Simulation summary

[DFT-HSE06] HfZrO4 (space group Pc), C on O's site next to interstitial H, polar orthorhombic phase, Hf and Zr in alternate (001) planes, charge 0, spin 1/2, on the O site with 2 Hf and 1 Zr at a mean 2.11 Å, about C1 symmetry, nucleus: Zr with 6 O at 2.05 to 2.29 Å and 1 C at 2.30 Å, 2.3 Å from the atom with the most spin (remark: this charge is never the stable one): f-orbital spin population in the atom's PAW sphere = 0.001 electrons